Calculated properties

1. SnTi in P6₃/mmc, hexagonal: PBEsol enthalpy of formation -0.1 eV/atom